Relaxed structures from a DFT study of Mg on Si's site next to N on O's site in SiO2 (P3221)

They can include metastable forms and reference structures, such as a clean host or a free molecule. Learned potentials proposed many of the starting structures, and made any amorphous part.

A periodic cell (MgNO95Si47, charge +2, net moment 1 μB), relaxed in r2SCAN:
144
Lattice="-12.2978 4.2601 0 -2.4596 -12.7802 0 7.3787 4.2601 10.8319" pbc="T T T"
Si -3.665 -6.224 0.003
Si -10.965 -1.98 0.01
Si -6.082 -1.979 0.001
Si -1.152 -1.993 0.007
Si -8.472 -6.318 0.056
Mg -12.39 -4.459 0.073
Si -8.477 2.224 0.072
O -11.714 -6.086 0.548
O -4.683 -10.215 0.597
O -6.961 -6.104 0.579
O -2.165 -5.987 0.582
O -4.618 -1.755 0.634
O -11.983 2.524 0.638
O -9.556 -1.763 0.7
O -7.039 2.491 0.698
O -2.233 -10.972 0.905
O -12.101 -2.612 1.039
O -4.548 -6.761 1.24
O -7.081 -2.502 1.163
O -2.154 -2.502 1.165
O -9.534 1.744 1.165
O -4.607 1.715 1.189
O -9.335 -6.828 1.316
Si -3.713 -10.751 1.743
Si -10.882 -6.589 1.789
Si -6.039 -6.543 1.831
Si -1.225 -6.461 1.795
Si -8.517 -2.289 1.85
Si -3.618 -2.252 1.801
Si -10.992 2.017 1.811
Si -6.044 1.971 1.871
O -11.436 -7.97 2.445
O -1.675 -7.892 2.381
O -11.51 0.613 2.413
O -1.676 0.626 2.382
O -6.546 -7.919 2.5
O -9.064 -3.675 2.452
O -4.143 -3.628 2.458
O -6.602 0.595 2.492
O -3.469 -9.691 2.908
O -1.069 -5.376 2.943
O -10.898 -5.473 2.993
O -6.031 -5.386 2.963
O -8.47 -1.17 3.005
O -3.543 -1.124 2.96
O 1.391 -1.142 2.981
O -5.966 3.09 3.023
Si -7.516 -8.517 3.648
Si -2.579 -8.528 3.579
Si -10.002 -4.3 3.621
Si -5.088 -4.25 3.61
Si -0.126 -4.235 3.605
Si -7.558 -0.007 3.649
Si -2.604 0.022 3.583
Si -9.941 4.257 3.611
O -3.549 -7.397 4.193
O -10.973 -3.141 4.205
O -1.071 -3.096 4.233
O -3.522 1.182 4.227
O 1.408 1.16 4.215
O -8.465 -7.369 4.261
O -6.01 -3.11 4.286
O -8.515 1.136 4.258
O -1.639 -9.122 4.738
O -1.649 -0.58 4.74
O -9.069 -4.859 4.818
O -4.147 -4.891 4.767
O 0.798 -4.882 4.75
O -6.64 -0.608 4.837
O -9.057 3.639 4.819
O -4.151 3.658 4.851
Si -8.554 -6.258 5.424
Si -3.6 -6.282 5.36
Si 1.311 -6.281 5.371
Si -6.093 -1.991 5.446
Si -1.119 -1.961 5.379
Si -8.557 2.24 5.44
Si -3.621 2.253 5.438
Si 1.338 2.267 5.389
O -2.139 -6.06 5.995
O -9.499 -1.828 5.963
O 0.327 -1.735 6.037
O 2.788 2.501 6.047
O -7.076 -6.01 6.055
O -4.623 -1.716 6.07
O -7.084 2.415 6.079
O -2.164 2.489 6.083
O -4.587 -6.773 6.561
O 0.335 -6.732 6.58
O -2.136 -2.456 6.55
O 2.758 -2.519 6.624
O -4.613 1.7 6.599
O 0.317 1.795 6.557
O -7.059 6.001 6.609
O -7.048 -2.499 6.653
Si -6.072 -6.592 7.149
Si -1.14 -6.52 7.183
Si -8.56 -2.287 7.187
Si 1.289 -2.251 7.232
Si -3.569 -2.159 7.184
Si -6.074 1.954 7.238
Si -1.122 2.044 7.228
Si 3.764 1.98 7.226
O -4.128 4.845 7.846
O -1.639 -7.899 7.853
O 3.23 -7.914 7.863
O 0.732 -3.628 7.86
O -4.124 -3.545 7.88
O 3.227 0.599 7.861
O -6.559 0.592 7.989
O -1.623 0.684 7.951
O -1.177 -5.369 8.323
O 3.712 -5.372 8.312
O -5.924 -5.457 8.365
O -3.493 -1.102 8.392
O 1.327 -1.128 8.393
O -6.005 3.093 8.389
O 3.823 3.089 8.399
O -1.084 3.174 8.384
Si -4.715 -4.593 8.849
Si 2.292 -8.537 9.024
Si -0.22 -4.254 9.001
Si 4.621 -4.259 8.997
Si 2.263 0.022 9.023
Si -5.082 4.249 9.009
Si -0.118 4.293 9.023
Si -2.494 -0.034 9.075
O 1.339 1.194 9.638
O -1.049 5.482 9.637
O 1.344 -7.399 9.66
O -1.159 -3.124 9.667
O 3.755 -3.085 9.661
O -5.976 5.398 9.678
O -3.584 0.978 9.821
O -4.107 3.609 10.146
O -4.074 -4.858 10.245
O 0.677 -4.912 10.17
O 3.172 -0.587 10.22
O 5.711 3.647 10.185
O 0.762 3.683 10.228
O -6.812 -0.717 10.253
O -1.607 -0.648 10.258
N -7.013 -2.265 10.47
Si 1.232 -6.275 10.806

A periodic cell (MgNO95Si47, charge +1, net moment 2 μB), relaxed in r2SCAN:
144
Lattice="-12.2978 4.2601 0 -2.4596 -12.7802 0 7.3787 4.2601 10.8319" pbc="T T T"
Si -8.444 -6.346 0.027
Si -10.939 -1.93 0.03
Si -8.551 2.249 0.09
O -4.558 -10.497 0.516
O -6.935 -6.107 0.534
O -11.694 -6.042 0.536
O -2.162 -5.923 0.526
O -4.62 -1.741 0.606
O -11.987 2.423 0.603
O -2.065 -11.635 0.682
O -9.538 -1.707 0.739
O -7.085 2.507 0.695
O -12.089 -2.56 1.028
O -7.069 -2.516 1.14
O -4.514 -6.757 1.178
O -2.168 -2.523 1.165
O -9.541 1.647 1.211
O -4.595 1.768 1.204
O -9.315 -6.809 1.301
Si -3.514 -10.994 1.606
Si -1.231 -6.411 1.738
Si -10.86 -6.548 1.77
Si -6.002 -6.546 1.775
Si -3.634 -2.241 1.784
Si -11.002 1.985 1.817
Si -8.491 -2.274 1.852
Si -6.056 2.02 1.852
O -11.441 -7.919 2.42
O -6.504 -7.93 2.436
O -1.679 -7.803 2.382
O -9.029 -3.666 2.447
O -1.492 0.482 2.428
O -4.173 -3.594 2.461
O 0.738 -3.596 2.536
O -6.573 0.639 2.501
O -3.144 -9.839 2.641
O -6.029 -5.394 2.91
O -1.118 -5.325 2.897
O -3.538 -1.085 2.91
O 1.375 -1.087 2.896
O -10.864 -5.454 2.991
O -8.416 -1.168 3.014
O -5.972 3.153 2.996
Si -2.536 -8.586 3.497
Si -7.472 -8.484 3.609
Si -9.971 -4.281 3.618
Si -5.079 -4.289 3.6
Si -2.549 -0.016 3.59
Si -9.947 4.278 3.561
Si -0.215 -4.233 3.669
Si -7.507 -0.001 3.654
O -3.397 1.243 4.129
O -3.604 -7.595 4.226
O -8.357 -7.297 4.239
O -10.933 -3.11 4.184
O 1.383 1.136 4.212
O -5.998 -3.192 4.346
O -8.468 1.119 4.293
O -1.205 -3.167 4.357
O -1.585 -9.142 4.668
O -4.095 -5.016 4.656
O -9.055 3.643 4.741
O 0.7 -4.911 4.803
O -9.056 -4.833 4.831
O -6.569 -0.644 4.798
O -4.1 3.673 4.792
O -1.784 -0.674 4.851
Si -3.623 -6.394 5.344
Si 1.287 -6.294 5.387
Si -8.498 -6.222 5.431
Si -8.551 2.277 5.419
Si -3.586 2.264 5.375
Si 1.358 2.265 5.365
Si -1.281 -2.056 5.53
Si -6.111 -2.033 5.469
O -2.143 -6.171 5.953
O -9.553 -1.773 6.014
O 2.82 2.471 6.002
O -7.091 2.551 6.047
O -7.066 -5.918 6.12
O -4.666 -1.787 6.139
O 0.183 -1.795 6.14
O -2.158 2.499 6.086
O -4.636 1.677 6.456
O 0.32 -6.842 6.56
O -4.613 -6.699 6.597
O -7.12 -2.489 6.641
O 2.711 -2.446 6.564
O 0.335 1.858 6.552
O -7.033 5.967 6.562
O -2.285 -2.565 6.719
Si -1.146 -6.569 7.167
Si -8.596 -2.213 7.238
Si 3.793 1.941 7.179
Si -6.071 1.967 7.151
Si -1.107 2.076 7.23
Si -6.062 -6.441 7.262
Si 1.271 -2.244 7.251
Si -3.722 -2.182 7.369
O -6.654 0.616 7.79
O 3.232 0.574 7.823
O -1.66 -7.917 7.881
O 3.202 -7.857 7.907
O 0.814 -3.645 7.9
O -1.557 0.697 7.943
O -4.109 4.946 7.887
O -1.096 -5.399 8.283
O -4.457 -3.307 8.29
O -5.886 3.056 8.34
O 3.718 -5.319 8.359
O 1.315 -1.104 8.396
O -3.542 -0.954 8.392
O 3.855 3.045 8.354
O -1.111 3.191 8.4
O -6.048 -5.334 8.481
Si 2.28 -8.574 9.016
Si -0.145 -4.312 9.007
Si 2.259 0.049 9.007
Si -7.625 0.088 9.006
Si -5.048 4.254 8.995
Si -2.457 0.014 9.067
Si -0.162 4.323 9.053
Si -5.239 -4.235 9.319
O 3.724 -2.935 9.507
O 1.341 1.253 9.579
O 1.262 -7.521 9.688
O -1.104 -3.212 9.697
O -6.04 5.328 9.667
O -1.085 5.512 9.652
O -3.492 1.051 9.833
O 0.796 -4.979 10.146
O -1.575 -0.691 10.199
O 3.142 -0.509 10.244
O -6.76 -0.436 10.214
O 5.713 3.594 10.166
O -4.074 3.661 10.16
N -6.556 -3.24 10.339
O 0.721 3.708 10.257
O -4.275 -4.855 10.42
Si 1.282 -6.361 10.802
Si 3.726 -1.923 10.761
Mg -5.013 -0.189 10.763
Si 6.208 2.2 10.819
Si 1.291 2.301 10.809

A periodic cell (MgNO95Si47, net moment 1 μB), relaxed in r2SCAN:
144
Lattice="-12.2978 4.2601 0 -2.4596 -12.7802 0 7.3787 4.2601 10.8319" pbc="T T T"
Si -6.081 -10.512 0.001
Si -8.443 -6.288 0.041
Si -11.022 -2.053 0.01
Si -6.064 -2.056 0.007
Si -1.169 -1.957 0.008
O -6.918 -6.047 0.54
O -4.65 -10.318 0.69
O -11.535 -5.943 0.659
O -2.19 -5.934 0.706
O -9.609 -1.799 0.723
O -4.666 -1.672 0.713
O -12.012 2.534 0.653
O -7.166 2.666 0.673
Mg -13.27 -5.358 0.871
O -4.555 -6.933 1.128
O -12.095 -2.66 1.086
O -7.117 -2.549 1.128
O -9.574 1.728 1.114
O -4.717 1.805 1.096
O -2.187 -2.41 1.173
O -9.223 -6.841 1.347
O -2.164 -10.916 1.446
Si -6.006 -6.594 1.757
Si -1.193 -6.548 1.81
Si -8.545 -2.306 1.83
Si -3.643 -2.231 1.829
Si -11.007 2.003 1.798
Si -6.145 2.08 1.788
Si -3.655 -10.792 1.894
Si -10.758 -6.594 1.852
O -1.758 -8.019 2.316
O -11.392 -7.975 2.449
O -6.588 -7.934 2.43
O -4.118 -3.675 2.375
O 0.734 -3.654 2.408
O -6.684 0.679 2.388
O -9.044 -3.687 2.49
O -1.794 0.597 2.479
O -5.913 -5.475 2.922
O -1.05 -5.512 3.016
O -8.444 -1.175 2.976
O 1.427 -1.172 2.981
O -6.021 3.136 3.005
O -3.761 -9.633 3.072
O -10.777 -5.578 3.142
O -3.615 -1.198 3.066
Si -2.689 -8.57 3.609
Si -7.527 -8.497 3.619
Si -5.031 -4.29 3.559
Si -0.167 -4.278 3.589
Si -7.522 -0.004 3.588
Si -9.912 4.238 3.596
Si -9.962 -4.307 3.67
Si -2.683 -0.02 3.657
O -11.007 -3.177 4.188
O -1.159 -3.157 4.183
O -5.982 -3.142 4.174
O -8.425 -7.324 4.267
O -3.477 -7.334 4.275
O -8.471 1.086 4.3
O -3.629 1.116 4.297
O 1.447 1.101 4.279
O -1.645 -9.174 4.68
O 0.775 -4.882 4.749
O -6.522 -0.624 4.7
O -4.104 -4.853 4.76
O -1.721 -0.639 4.805
O -9.004 3.609 4.786
O -4.14 3.656 4.792
O -9.007 -4.799 4.883
Si 1.267 -6.3 5.34
Si -6.046 -2.026 5.341
Si -3.591 -6.218 5.446
Si -1.176 -2.046 5.361
Si -8.514 2.228 5.441
Si -3.613 2.27 5.422
Si 1.343 2.253 5.399
Si -8.513 -6.23 5.454
O -9.531 -1.852 5.883
O 0.321 -1.857 5.918
O -4.608 -1.81 6.041
O -2.131 2.466 6.021
O -7.052 -6.01 6.093
O -2.135 -5.972 6.087
O -7.052 2.437 6.091
O 2.785 2.516 6.073
O -7.086 -2.53 6.474
O 0.314 -6.76 6.559
O -4.599 -6.675 6.63
O -2.132 -2.565 6.556
O 2.777 -2.497 6.621
O -4.564 1.796 6.639
O 0.33 1.829 6.587
O -7.056 6.021 6.606
Si -8.568 -2.332 7.073
Si -1.13 -6.511 7.232
Si 1.272 -2.264 7.153
Si -3.572 -2.244 7.203
Si -1.138 2.043 7.222
Si 3.774 1.987 7.237
Si -6.062 -6.437 7.286
Si -6.033 1.988 7.253
O -9.098 -3.668 7.792
O 0.769 -3.625 7.849
O -1.653 -7.9 7.854
O -6.5 0.566 7.878
O 3.275 0.585 7.861
O -1.571 0.671 7.945
O -4.089 -3.575 7.951
O -4.096 4.971 7.986
O 3.733 -5.383 8.162
O 1.243 -1.06 8.23
O -3.463 -1.08 8.303
O -1.158 3.227 8.328
O -1.05 -5.421 8.417
O -6.063 -5.239 8.385
O -5.986 3.127 8.399
O 3.82 3.093 8.417
Si -7.375 -0.334 8.879
Si 2.296 -8.511 9.006
Si -0.131 -4.252 9.035
Si -5.15 -4.081 9.045
Si 2.348 -0.145 8.965
Si -0.162 4.297 9.01
Si -2.531 -0.009 9.057
Si -5.072 4.277 9.076
O -6.266 -2.798 9.234
O 1.371 -7.362 9.651
O -1.087 -3.134 9.688
N -6.297 -1.517 9.682
O -3.517 1.118 9.667
O -6.039 5.391 9.724
O -1.015 5.514 9.659
O 3.294 -1.142 9.831
O 1.576 0.967 9.833
O 4.37 -3.648 10.071
O 0.743 3.523 10.105
O 5.732 3.674 10.145
O 0.851 -4.845 10.171
O -1.628 -0.653 10.232
O -4.176 3.605 10.246
O -4.343 -4.768 10.267
Si 3.875 -2.272 10.808
Si -1.221 6.626 10.827
